Computed values

Formula, Symmetry, Case, Functional, Remark, Result, measured
Ba2YNbO6, Fm-3m, +0.5% biaxial strain in the (111) plane, PBE, -, energy difference ΔE with respect to the unstrained lattice 0.537 meV atom⁻¹; mean in-plane stress (negative in compression) 1.163 GPa, -
NbCoAs, Pnma, -, PBE, -, volume per atom 14.2 Å³ per atom, -
h-MgO, P63/mmc, -2.4% biaxial strain in the (11-20) plane, rigid-ion Morse (force field), -, frequency of the lowest Γ-point optical mode (negative values denote imaginary frequencies) 250.6 cm-1, -
AsGa2InP2, I-4m2, -, PBEsol, -, frequency of the lowest Γ-point optical mode (negative values denote imaginary frequencies) 70.04 cm-1, -
CN2Ta6, P-31c, -, rSCAN, -, D(E) averaged from about 0.4 eV below to about 0.4 eV above E_F 0.289 states/eV per atom, -
zinc-blende GeC, F-43m, +1% biaxial strain in the (001) plane, PBEsol, -, theoretical density 5.839 g/cm3; mean nearest-neighbor separation 1.985 Å; smallest first-neighbour distance of germanium 1.985 Å; longest Ge bond length in the first coordination shell 1.985 Å; strain perpendicular to the (001) plane -0.702 %, -
BTeW4, I-4m2, -, PBE, -, theoretical density 13.89 g/cm3; mean nearest-neighbor separation 2.343 Å; lattice parameter a 5.202 Å; c lattice constant 7.718 Å; mean Te-site bond distance (CN = 6) 2.634 Å, -
niobium (Nb), -, -, PBEsol, -, D(E) averaged from about 0.2 eV below to about 0.2 eV above E_F 1.488 states/eV per atom; ⟨v_F⟩ 5.758 10⁵ m/s, -
tetragonal strontium hafnate, I4/mcm, -, PBE, -, lattice parameter a 5.779 Å; c lattice constant 8.325 Å; theoretical density 7.504 g/cm3; mean nearest-neighbor separation 2.194 Å; smallest first-neighbour distance of strontium 2.636 Å; longest Sr bond length in the first coordination shell 2.889 Å, "SrHfO3 (orthorhombic perovskite, Pnma): density = 7.6 g/cm³"
MoNbSi6W, Fmm2, "+1.6% biaxial strain in (001), no Poisson relaxation", PBEsol, -, computed energy band gap 0.00 eV, -
SSeZr, P6_3mc, -, MACE-MPA-0+D3(BJ) (machine-learned potential), -, volume per atom 23.8 Å³ per atom, -
CoGe2Ni3Si2, Pm, +4.5% [001]/[010] shear strain, AM05, -, computed energy band gap 0.00 eV, -
Fe3Ni3Pt, R3m, -, PET-OMat-S (machine-learned potential), -, volume per atom 12.1 Å³ per atom, -
ordered PbHf0.5Ti0.5O3, Pmm2, -1% biaxial strain parallel to (001), PBEsol, without LO-TO splitting, highest Γ-point phonon frequency 737 cm-1, -
Nb3W, P4/mmm, +1.6% biaxial strain parallel to (100), revPBE, -, D(E) averaged from about 0.2 eV below to about 0.2 eV above E_F 1.143 states/eV per atom; energy difference ΔE with respect to the unstrained lattice 4.741 meV atom⁻¹; mean in-plane stress (negative in compression) 2.842 GPa, -
KO2Sb, R-3m, -, HSE06@PBE, -, computed energy band gap 1.01 eV, -
InLi2Ni, F-43m, -, PBEsol, -, D(E) averaged from about 0.2 eV below to about 0.2 eV above E_F 0.461 states/eV per atom; ⟨v_F⟩ 6.852 10⁵ m/s; Hill shear modulus 29.49 GPa; VRH Young's modulus 76.72 GPa; c11 82.37 GPa; c12 55.13 GPa, -
ordered Mg0.2Zn0.8O, R3m, -, PBE, -, volume per atom 12.4 Å³ per atom, -
Au2HfLi, Fm-3m, at 2 GPa, PET-OMat-S (machine-learned potential), -, volume per atom 17.4 Å³ per atom, -
AlIn2N4Y, Cm, -, PBE, doubtful, static k value 12.7, -
NbO6Pb2Ti, P4mm, -, MACE-MPA-0 (machine-learned potential), -, volume per atom 13.8 Å³ per atom, -
AuCu3-type In3Sc, Pm-3m, -, r2SCAN+SOC, doubtful, ⟨v_F⟩ 6.041 10⁵ m/s, -
V7Cr3Si6, P-62m, -, PBE, -, total magnetic moment per atom 0.05 μB per atom, -
Ag2PbP2O7, P-1, -1% uniaxial strain along [100], PBEsol, -, computed energy band gap 2.07 eV, -
Fe3CoB4, Pm, -1.5% uniaxial strain along [010], PBE, -, lattice parameter a 3.984 Å; b-axis lattice constant 2.926 Å; c lattice constant 5.409 Å; theoretical density 7.103 g/cm3; mean nearest-neighbor separation 1.953 Å; smallest first-neighbour distance of cobalt 2.091 Å, -
MoIrO6, P4/mmm, at 20 GPa, PBEsol, -, DOS(E_F) 0.303 states/eV per atom, -
O7Pb3Zr2, I4/mmm, at 6 GPa, PBE, -, electron band mass 0.38 m_e, -
ordered In0.5Ga0.5As, Aem2, under uniaxial strain of -0.5% in the [001] direction, PBE0, -, computed energy band gap 1.47 eV, "In0.5Ga0.5As (alloy, F-43m): band gap = 0.72 eV (polycrystal, 300 K, direct, n = 5e16 to 2.5e18 cm-3, photoconductivity)"
Cd2Te3Zn, I-4m2, -, PBE0, -, computed min. direct gap 2.139 eV, -
ordered GaP0.5As0.5, Pmn2_1, -2% biaxial strain parallel to (001), PBEsol, doubtful, static k value 13.7, -
BrPTl2, P4/mmm, -, SevenNet-0 (machine-learned potential), -, bulk modulus K 42 GPa, -
niningerite (magnesium sulfide), -, -, HSE06@PBE, -, computed energy band gap 3.88 eV, -